DFT results

At the HSE level, substitutional P on the S site (P_S) (4-fold site) in LaScNiS3 in P2_1/m, #11 (substituted fraction x = 1/12) (remark: doubtful) shows a net spin magnetization integrated over the cell of 0.500 μ_B and a max. atomic spin moment ms of 0.817 μ_B.